First-principles data

Sn3Se2S2 in C2/m, no. 12 by optB86b-vdW → calculated energy band gap 0.00 eV
Bi2Ge3O9 in P63/m by HSE06 → calculated energy band gap 4.48 eV
Ba2Ag3Ga in Imm2 by r2SCAN+rVV10 → calculated energy band gap 0.00 eV
LiSrYS3 in Cmcm, no. 63 by HSE06 → calculated energy band gap 2.86 eV
potassium tetraperoxotantalate (K3Ta(O2)4) in I-42m, no. 121 by HSE06 → calculated energy band gap 5.46 eV
LaNi4P3 in P4/mmm, no. 123 by r2SCAN → calculated energy band gap 0.00 eV
AgZn2GaTe4 in Cm by HSE06 → calculated energy band gap 0.60 eV
KC3O5N4H in P-1, no. 2 by HSE06 → calculated energy band gap 3.81 eV
potassium hexafluorohafnate (K2HfF6) in C2/c, no. 15 by r2SCAN0 → calculated energy band gap 10.05 eV
Ba2UO5 in C2/c, no. 15 by HSE06 → calculated energy band gap 4.15 eV
ZnMoN2 in P63/mmc, no. 194 by HSE06 → calculated energy band gap 0.98 eV
rhombohedral aluminum fluoride by r2SCAN → calculated energy band gap 9.08 eV [experimental value: band gap 11.0 eV (approximate value)]